Crystal & Symmetry & Functional & Plasma frequency ωp (r²SCAN, with any spin-orbit correction) [eV] \\
\hline
HfTiCu & P4/nmm, tetragonal & the bands' velocities (r2SCAN, with PBEsol's spin-orbit correction) & 3.04 \\